Computed values

Calculations on P42/nmc ZrO2(101) on Fm-3m Ir(111) with r2SCAN+rVV10 (remark: it rests on a soft mode; an idealized interface; this method failed its lab check) yield an inverse interface capacitance with relaxed ions of 0.6 m²/F and an added equivalent oxide thickness with relaxed ions of 0.2 Å.
With r2SCAN+rVV10, we obtain for trigonal La$_2$O$_3$(0001) grown on body-centered cubic W(111) (remark: an idealized interface; this method failed its lab check) an inverse interface capacitance with relaxed ions of 0.8 m²/F and an added equivalent oxide thickness with relaxed ions of 0.3 Å.
Calculations on BeO(10$\bar{1}$0) grown on Ir(100) with r2SCAN+rVV10 (remark: an idealized interface; this method failed its lab check) yield an inverse interface capacitance with relaxed ions of -0.8 m²/F and an added equivalent oxide thickness with relaxed ions of -0.3 Å.
Calculations on AlGaN$_2$(010) grown on Ti(10$\bar{1}$1), which rearranged with r2SCAN+rVV10 (remark: an idealized interface; this method failed its lab check) yield an inverse interface capacitance with relaxed ions of -0.6 m²/F and an added equivalent oxide thickness with relaxed ions of -0.2 Å.
With r2SCAN+rVV10, we obtain for Fd-3m C(100) on P4/mmm TiAl(110), which rearranged (remark: an idealized interface; this method failed its lab check) an inverse interface capacitance with relaxed ions of -2.2 m²/F and an added equivalent oxide thickness with relaxed ions of -0.7 Å.
With r2SCAN+rVV10, we obtain for SrF$_2$(110) grown on Ti(10$\bar{1}$1) (remark: an idealized interface; this method failed its lab check) an inverse interface capacitance with relaxed ions of -1.6 m²/F and an added equivalent oxide thickness with relaxed ions of -0.5 Å.
With r2SCAN+rVV10, we obtain for t-HfO$_2$(001) (distorted by relaxation) grown on Ru(10$\bar{1}$1) (remark: an idealized interface; this method failed its lab check) an inverse interface capacitance with relaxed ions of -0.6 m²/F and an added equivalent oxide thickness with relaxed ions of -0.2 Å.
With r2SCAN+rVV10, we obtain for rhombohedral Al$_2$O$_3$(0001) grown on Pd(111) (remark: an idealized interface; this method failed its lab check) an inverse interface capacitance with relaxed ions of -1.6 m²/F and an added equivalent oxide thickness with relaxed ions of -0.6 Å.
Calculations on R-3c Ga2O3(0001) on P-6m2 WC(11-20) with r2SCAN+rVV10 (remark: an idealized interface; this method failed its lab check) yield an inverse interface capacitance with relaxed ions of 0.1 m²/F and an added equivalent oxide thickness with relaxed ions of 0.1 Å.
Calculations on MgF$_2$(100) grown on body-centered cubic W(110) with r2SCAN+rVV10 (remark: an idealized interface; this method failed its lab check) yield an inverse interface capacitance with relaxed ions of -1.9 m²/F and an added equivalent oxide thickness with relaxed ions of -0.7 Å.
Calculations on Pnma YScO3(100) on P42/mnm IrO2(100) with r2SCAN+rVV10 (remark: an idealized interface; this method failed its lab check) yield an inverse interface capacitance with relaxed ions of 1.1 m²/F and an added equivalent oxide thickness with relaxed ions of 0.4 Å.
Calculations on Pnma LaLuO3(100) on Pm-3m FeCo(110) with r2SCAN+rVV10 (remark: an idealized interface; this method failed its lab check) yield an inverse interface capacitance with relaxed ions of -1.5 m²/F and an added equivalent oxide thickness with relaxed ions of -0.5 Å.